Calculated properties

formula & symmetry & method & remark & formation energy [eV per atom] & experiment \\
\hline
YRu$_{3}$AlP & P$\bar{6}$m2 & PET-OMat-S (machine-learned potential) & - & -0.54 & - \\
RbLi2LaCl6 & R-3 & r2SCAN meta-GGA & - & -2.35 & - \\
Pb2ZnOsO6 & I4/m & DFT-LDA & doubtful: it includes the strain energy of another functional's geometry & -1.41 & - \\
ScIn$_{2}$B$_{2}$N$_{5}$ & R3m & PET-OMat-S (machine-learned potential) & - & -0.15 & - \\
TiBr$_{2}$I$_{2}$ & Cmmm & HSE06+D3(BJ) & doubtful: it includes the strain energy of another functional's geometry & -1.27 & - \\
TlNa$_{4}$Cl$_{5}$ & Immm & PET-OMAD-S+D3(BJ) (machine-learned potential) & - & -1.72 & - \\
ZrFePt4 & F-43m & DFT (PBEsol) & - & -0.39 & - \\
RbBeAs & P6$_{3}$/mmc & DFT (PBEsol) & - & -0.34 & - \\
Au$_{2}$Al & P6$_{3}$/mmc & SevenNet-l3i5 (machine-learned potential) & - & -0.31 & Au2Al (phase not stated): formation enthalpy -25 kcal/mol (298 K) \\
Mg3AlSn4 & Pmmm & DFT (PBEsol) & - & -0.09 & - \\
Au$_{3}$Sb & Pm$\bar{3}$m & DFT (PBEsol) & - & 0.05 & - \\
Sn$_{3}$Si & Imm2 & HSE06 hybrid DFT & doubtful: it includes the strain energy of another functional's geometry & 0.13 & - \\
BaPd3O4 & Cmmm & r2SCAN meta-GGA & - & -1.05 & - \\
HfZrAsP & P-6m2 & WC & doubtful: it includes the strain energy of another functional's geometry & -1.36 & - \\
CuCNSe & P6$_{3}$mc & SevenNet-0 (machine-learned potential) & - & 0.18 & - \\
Hf$_{2}$PdNi$_{3}$Al$_{2}$ & P3m1 & HSE06 hybrid DFT & doubtful: it includes the strain energy of another functional's geometry & -0.74 & - \\